First-principles data

CdLi2SiTe4 in I-42m | DFT (r2SCAN) | calculated density: 4.51 g/cm3 | E_compound − E_competing phases: 4 meV/atom | E_coh: 2.87 eV/atom
PdPtSi2 in P21/m | Eliashberg theory (on r²SCAN's linear response, with PBEsol's spin-orbit correction) | Sommerfeld coefficient γ (r2SCAN, SOC-corrected where applicable): 3.18 mJ/(mol K²) | superconducting transition temperature from anisotropic Eliashberg theory in r2SCAN, including any correction for spin-orbit coupling: 0.2 K | electron-phonon coupling parameter λ_el-ph: 0.37 | superconducting transition temperature from isotropic Eliashberg theory: 0.1 K | clean-limit London penetration depth: 47 nm | intrinsic coherence length ξ_0 (r²SCAN, SOC-corrected where applicable): 5101 nm
Ni3C in R-3c, (11-26) surface, no spin | DFT (PBEsol) | surface energy: 2.31 J m⁻²
Sm2NiAs2 in P63/mmc | DFT (r2SCAN) | calculated density: 7.77 g/cm3 | E_compound − E_competing phases: 34 meV/atom | N(E_F): 0.25 per eV per atom
CuIrLa in Imma | Eliashberg theory (on r²SCAN's linear response, with PBEsol's spin-orbit correction) | Sommerfeld coefficient γ (r2SCAN, SOC-corrected where applicable): 4.52 mJ/(mol K²) | superconducting transition temperature from anisotropic Eliashberg theory in r2SCAN, including any correction for spin-orbit coupling: 0.4 K | electron-phonon coupling parameter λ_el-ph: 0.44 | superconducting transition temperature from isotropic Eliashberg theory: 0.3 K | r2SCAN London penetration depth λ_L in the clean limit, including any SOC correction: 86 nm | intrinsic coherence length ξ_0 (r²SCAN, SOC-corrected where applicable): 992 nm
CdZnGe2P4 in I-4 | a model fitted to full electron-phonon transport (PBEsol, on bands fitted to HSE06's, with spin-orbit coupling) | p-type PF_max (averaged over directions, model fitted to full electron-phonon matrix elements): 25 μW/(cm K²)
BiCdO3 in R3 | perturbation theory (r²SCAN) | high-frequency dielectric constant ε_∞ used in the AMSET calculation: 6.1
B2Fe7Sc3 in R-3m | DFT (r2SCAN) | ⟨ε_2^inter⟩ (λ = 800–2500 nm): 42.6 | average 700–1350 nm optical absorption per particle volume for a small spherical nanoparticle in water: 4.25 μm² per μm³ | average 400–700 nm optical absorption per particle volume for a small spherical nanoparticle in water: 15.4 μm² per μm³
Ge4Mn4Zr3 in Immm | DFT (r2SCAN) | ⟨ε_2^inter⟩ (λ = 800–2500 nm): 33.3 | average 700–1350 nm optical absorption per particle volume for a small spherical nanoparticle in water: 5.0 μm² per μm³ | average 400–700 nm optical absorption per particle volume for a small spherical nanoparticle in water: 13.3 μm² per μm³
CaN4Ti3 in R-3m | DFT (r2SCAN) | formation energy: -1.78 eV/atom
NTi3Zn in Cmcm | r²SCAN+rVV10 | bandwidth of hyperbolic dispersion: 0.00 eV | chroma: 4 | lightness L*: 77 | a* (CIE 1976 L*a*b*): 3 | CIE b*: 3 | lowest of the three principal plasma energies: 1.75 eV
Tl2MnSnTe4 in I-42m | Boltzmann equation in r²SCAN | r2SCAN average phonon linewidth-to-frequency ratio at 300 K: 20.1 %